First-principles data

Sb2SeTe2 (R3m), sheet, 3 layers by DFT-LDA (remark: doubtful) → conduction band minimum below the vacuum level 4.40 eV
boron phosphide, (110)-oriented slab, thickness ≈ 8 Å, As substituted for the outermost P by DFT (r2SCAN) → conduction band minimum below the vacuum level 4.75 eV